Computed values

GeCl4 adsorbed on dried amorphous SiO2, with strained, exposed Si and 1.4 free OH per nm² (1.45 nm² cell) was studied in r2SCAN+rVV10 (remark: one patch of a glass that a learned potential made; the slab has a lower form), where its shortest chlorine–hydrogen distance, from the molecule to the surface equals 2.69 Å and its net charge of the adsorbed molecule by Bader charge analysis equals 0.03 e.
Within a collision-limit estimate on PBE0-D3(BJ), the gas-phase reaction SeH(OSiMe3) → SeH + OSiMe3 (remark: not checked against measurements) is found to have a common logarithm of an upper bound on the high-pressure-limit rate constant in s⁻¹ at 200 °C of -10.5, a common logarithm of an upper bound on the high-pressure-limit rate constant in s⁻¹ at 300 °C of -5.6 and a common logarithm of an upper bound on the high-pressure-limit rate constant in s⁻¹ at 400 °C of -2.2.
interstitial F in a non-crystalline In-Ga-Zn mixed oxide (In:Ga:Zn = 4:1:1 by moles of metal) (E_F − E_CBM = 0, Δμ = 0 with respect to ½F2) was studied in DD-PBE0 (remark: a learned potential made the glass; not checked against measurements), where its standard deviation of the defect formation energy across sites (q = -1) equals 0.24 eV.
Within optB88-vdW//r2SCAN+rVV10, the reaction Ru(tmm)(CO)3 → Ru(tmm)(CO)2* + CO (Ru(tmm)(CO)3 = tricarbonyl(trimethylenemethane)ruthenium) on amorphous HfO2 with 6.7 OH per nm² (1.19 nm² cell) (remark: r2SCAN+rVV10 missed its lab check on barriers; one patch of a glass that a learned potential made) is found to have a ΔE‡ (from the adsorbed state) of 1.52 eV and a transition-state energy relative to the separated reactants of 0.57 eV.
Within rev-vdW-DF2, Ru(acac)(CO) adsorbed on Ru(10-11) (acac: acetylacetonate) is found to have a shortest adsorbate-surface Ru-Ru bond length of 2.52 Å, a shortest adsorbate-to-substrate C–Ru bond distance of 2.15 Å, a shortest adsorbate-to-substrate O–Ru bond distance of 2.08 Å, a longest C-C bond length in the adsorbate of 1.52 Å, a longest Ru-O bond length in the adsorbate of 2.10 Å and a longest C-O bond length in the adsorbate of 1.43 Å.
Within r2SCAN, C on Si's site next to a vacancy of Si in β-Si3N4 (P63/m) (charge -4, C1 symmetry, atom: the defect's C, with 3 N as neighbours) (remark: the structure may be metastable in r2SCAN; further local modes may be missing) is found to have an on-site force constant along the stiffest axis (all other atoms fixed) of 73.5 eV/Å², an on-site force constant along the intermediate principal axis (all other atoms fixed) of 22.8 eV/Å² and an on-site IFC (softest axis, other atoms fixed) of 16.1 eV/Å².
the gas-phase reaction CH3C(O)OH + SiH(OSiH3)3 → H2 + Si(OSiH3)3(OC(O)(CH3)) (second reactant: a molecular model of a hydride; surface modeled: silica) was studied in PBE0-D3(BJ)//ωB97X-D3(BJ) (remark: not checked against measurements), where its Δ_rH(298 K) equals -99.3 kJ/mol.
Within ωB97X-D3(BJ), the post-reaction complex for the gas-phase silyl transfer Co(CH2CHCH2)(CO)3 + SiH4 → Co(SiH3)(CO)3 + CH3CHCH2 (spin-zero state) is found to have a S_rel (298 K, 1 bar, separated reactants as zero) of -139.9 J/(mol K), a C···Si separation in the additional bonding contact between the reactants of 2.65 Å, a C-Si Mayer bond order (extra bond between the reactants) of 0.13 and an overall charge on the first reactant's atoms by Hirshfeld (stockholder) partitioning of 0.00 e.
Within scalar-relativistic MP2, an isolated pair of neutral Mo and Lu atoms (lowest electronic state found, relative to the separate atoms) (remark: not checked against measurements; far from CCSD(T), as second order isn't enough) is found to have a V(r = 1.4 Å) of 25.64 eV, a V(r = 1.5 Å) of 14.05 eV and a V(r = 1.6 Å) of 7.029 eV.
Within RPBE//rev-vdW-DF2, the surface step CCN(ads) → C2(ads) + N(ads) on CsCl-structured RuSi(110) with mixed Ru/Si termination (remark: not checked against measurements) is found to have a surface reaction energy ΔE, each adsorbate in its own cell of 0.94 eV.
A surface Rh atom (bonded to 9 Rh, and to C and W of the adsorbate; 0.2 Å above the adsorbate-free surface's top heavy atom; one of 2 alike) beside reacted W(CO)6 (split into C4O4W (on Rh) and 2 × CO (on Rh)) on clean Rh(111) (θ = 1.01 nm⁻²) was studied in r2SCAN on r2SCAN+rVV10 geometries (remark: other products may be lower), where its Bader atomic charge q(Rh) in the electronic ground state equals 0.03 e, its Bader charge on core-ionised Rh, counting the hole's positive charge equals -0.08 e and its full span of initial-state Rh 3d5/2 XPS shifts within the set of like atoms (highest − lowest) equals 0.05 eV.
Within r2SCAN+rVV10, the reaction Zn-O + H2O → Zn-OH + H-O of one molecule with one Zn-O bond in Zn2SiO4 glass (at one 1.96 Å bond picked as typical, with the attacked Zn bonded to 4 O, and the leaving O to 1 Si and 2 Zn at angles of 113° and 121° to the bond, in the product) (remark: a learned potential made the glass; other bonds change too) is found to have a QTAIM charge of the attacked Zn center of 1.37 e, a Bader charge on the leaving O atom of -1.46 e, a net Bader charge on the reacting molecule's O of -1.27 e and a Bader charge q(H) of the transferred atom of 0.66 e.